DFT results

| compound | symmetry | case | theory | remark | result |
|---|---|---|---|---|---|
| H1 In1 O4 Se1 | P-1 | Cl incorporated on the O sublattice, Wyckoff position 2i (0.35, 0.88, 0.31) | r2SCAN with HSE06 band edges | - | unpaired electrons (charge +1) 0.00; unpaired electrons (charge 0) 1; unpaired electrons (charge -1) 0.00 |
| Al1 In1 O3 | P6<sub>3</sub>/mmc | Al self-interstitial | r2SCAN with HSE06 band edges | further charges may be stable | transition level above valence band (+3/+2) 2.67 eV; transition level below conduction band (+3/+2) 1.39 eV; transition level above valence band (+2/+1) 3.04 eV; transition level below conduction band (+2/+1) 1.01 eV; transition level above valence band (+1/0) 4.01 eV; transition level below conduction band (+1/0) 0.04 eV |
| Be1 Hg4 Se5 | I-4 | vacant Hg site | DFT-HSE06 | further charges may be stable | transition level above valence band (+2/0) 0.26 eV; transition level below conduction band (+2/0) 0.36 eV; transition level above valence band (0/-2) 0.45 eV; transition level below conduction band (0/-2) 0.17 eV |
| monoclinic HfO2 | P21/c | N on O's site next to a vacancy of O | DFT-HSE06 | at or just beyond a band edge in HSE06 | transition level above valence band (-2/-3) 5.81 eV; transition level below conduction band (-2/-3) -0.13 eV |
| wurtzite GaN | P63mc | C on N's site next to Ca on Ga's site | DFT-HSE06 | - | net spin moment (charge +2) 0 μB; net spin moment (charge -1) 1 μB; net spin moment (charge -2) 0 μB |
| Pb0.625Fe0.375S | Fm-3m | random alloy | r2SCAN+rVV10 | The cell didn't keep the structure that is given, since its atoms moved up to 1.3 Å from their sites and it was strained by 6%, so its values are those of a distorted form | mixing energy 84.1 meV/atom; interaction parameter 0.717 eV per shared site; density 6.45 g/cm³; volume above Vegard's law 9.8 % |
| baddeleyite (zirconium(IV) oxide) | - | pair made of Cl incorporated on the O sublattice and Al incorporated on the Zr sublattice | DFT-HSE06 | the host may rearrange around Al_Zr–Cl_O(+4) | transition level above valence band (+4/0) 0.71 eV; transition level below conduction band (+4/0) 4.50 eV |
| Bi6Cr2O15 | Ccc2 | (110) surface, ending in O over Cr, O, O, O, Bi, O and Bi, from the bulk band edges | DFT-r2SCAN | - | electron affinity 5.57 eV |
| half-Heusler DyPtSb(311) | - | outermost layer Pt, subsurface Sb and, on the other side, outermost layer Dy, subsurface Sb | DFT-r2SCAN | - | mean surface energy 1.49 J/m²; mean tensile surface stress averaged over directions 0.5 N/m |
| alpha-Al2O3 | R-3c | Ca on Al's site next to Ga on Al's site | DFT-r2SCAN | - | lowest energy found relative to the nearest pair (charge -1, 3.85 Å apart) -0.01 eV |
| Br2 La1 S2 Sb1 | P2<sub>1</sub>/c | Mg incorporated on the La sublattice, lattice site 4e (0.38, 0.62, 0.26), growth environment where the defect forms most readily | r2SCAN+rVV10 with HSE06 band edges | further charges may be stable | formation energy with Fermi level in mid gap 1.02 eV |
| rock-salt lead monoselenide | Fm-3m | La incorporated on the Pb sublattice | r2SCAN+rVV10 with HSE06 band edges | further charges may be stable | transition level above valence band (+1/0) 0.72 eV; transition level below conduction band (+1/0) 0.00 eV |
| Zn<sub>0.514</sub>Hg<sub>0.486</sub>Se | F-43m | disordered solid solution | r2SCAN+rVV10 | - | mixing energy 12.5 meV/atom; interaction parameter 0.100 eV per shared site; density 6.88 g/cm³; volume above Vegard's law -0.5 % |
| elemental silicon | - | pair made of substitutional S and substitutional P | DFT-HSE06 | - | binding energy (positive if they attract) (Fermi level at the valence band's top) -0.21 eV; binding energy (positive if they attract) (Fermi level at mid-gap) 0.89 eV; binding energy (positive if they attract) (Fermi level at the conduction band's bottom) 1.31 eV; binding energy (positive if they attract) (between neutral defects) 1.31 eV |
| B2 Ba1 Se6 | Cmce | Sb incorporated on the Se sublattice, on the 16g position, fractional coordinates 0.21, 0.19, 0.59 | r2SCAN with HSE06 band edges | - | transition level above valence band (+1/0) 0.86 eV; transition level below conduction band (+1/0) 1.85 eV; transition level above valence band (0/-1) 1.31 eV; transition level below conduction band (0/-1) 1.40 eV |
| Ag1 Al2 Cu1 S4 | I-42m | vacant S site | r2SCAN with HSE06 band edges | - | unpaired electrons (charge +2) 0.00; unpaired electrons (charge 0) 0.00; unpaired electrons (charge -1) 1; unpaired electrons (charge -2) 0.00 |
| Pd2 Si2 Tb1(101) | I4/mmm | outermost layer Pd, subsurface Si and, on the other side, outermost layer Tb, subsurface Pd | DFT-r2SCAN | - | mean surface energy 1.67 J/m²; mean tensile surface stress averaged over directions 0.8 N/m |
| C2 La2 N4 O1(110) | C2/c | outermost layer N, subsurface C, from the bulk band edges | DFT-HSE06 | - | ionization potential 6.45 eV |
| Na3Ca3AlP4 | P63mc | (11-20) surface, ending in Na (out of NaCaP) over CaP (out of NaCaP) and NaCaAlP2 | DFT-r2SCAN | - | outer atoms move out from slab middle (Na) -0.14 Å |
| wurtzite-stannite copper cadmium germanium selenide | - | Ge antisite on the Cu site | r2SCAN with HSE06 band edges | - | transition level above valence band (+2/+1) 0.07 eV; transition level below conduction band (+2/+1) 0.87 eV; transition level above valence band (+1/0) 0.93 eV; transition level below conduction band (+1/0) 0.01 eV |
| gallium(III) antimonide | - | pair made of Zn incorporated on the Ga sublattice and Be incorporated on the Ga sublattice | DFT-HSE06 | - | net spin moment (charge -2) 0 μB |
| Pd2 V1 | Immm | neutral vacant vanadium site, V-rich | DFT-r2SCAN | - | formation energy 2.27 eV |
| Na14Mg2Te9 | P-3 | interstitial H | DD-RSH-CAM | - | transition level above valence band (+1/-1) 2.34 eV; transition level below conduction band (+1/-1) 1.68 eV |
| cubic yttrium sesquioxide | Ia-3 | Zn incorporated on the Y sublattice | DFT-HSE06 | some electrons of Zn_Y(-3) may be the host's own; shallow levels aren't counted | lowest stable charge -3 e |